Computed values

Compound	Symmetry	Case	Method	Remark	Result
a-Ga₂O₃	-	one Ar atom, at one cell's bottleneck, centred 1.81 Å from the nearest atom of the undisturbed glass, closest contact Ar to O 2.50 Å, at the transition state	r²SCAN+rVV10	a learned potential made the glass; bonds of the glass change; what the saddle joins is unconfirmed; a lower path may be missing; the top is approximate, as no saddle converged	net charge on the Ar atom by Bader partitioning -0.03 e; largest single-atom displacement of the glass network 0.95 Å; distortion energy of the glass matrix 3.35 eV; residual network strain energy once the penetrant is removed 0.30 eV
a-MgSiO₃	-	one Ar atom, at one cell's lowest site, centred 2.69 Å from the nearest atom of the undisturbed glass, closest contact Ar to O 2.82 Å, at rest	r²SCAN+rVV10	a learned potential made the glass	net charge on the Ar atom by Bader partitioning -0.02 e; largest single-atom displacement of the glass network 0.14 Å; distortion energy of the glass matrix 0.05 eV
a-Y₂Si₂O₇	-	one Ar atom, at one cell's lowest site, centred 2.44 Å from the nearest atom of the undisturbed glass, closest contact Ar to O 2.68 Å, at rest	r²SCAN+rVV10	a learned potential made the glass	net charge on the Ar atom by Bader partitioning -0.02 e; largest single-atom displacement of the glass network 0.24 Å; distortion energy of the glass matrix 0.23 eV
trigonal Ni₂Al₃	P3̄m1	argon trapped by the aluminum vacancy, the lowest of the inequivalent Al sites, Ar next to 5 Al and 2 Ni, host Ni displaced off the lattice sites	r2SCAN meta-GGA	-	QTAIM atomic charge q(Ar) -0.21 e; volume of the Ar atom's Bader basin 19.1 Å3